Simulation summary

At the GGA-PBEsol level, tetragonal ZnMg2O3 [I4/mmm] shows a cell length a of 2.997 Å, a c of 12.68 Å, a density of 4.725 g/cm3, an average nearest-neighbor distance of 2.106 Å, a smallest first-neighbour distance of oxygen of 2.099 Å and a maximum distance from O to its first-shell neighbors of 2.131 Å.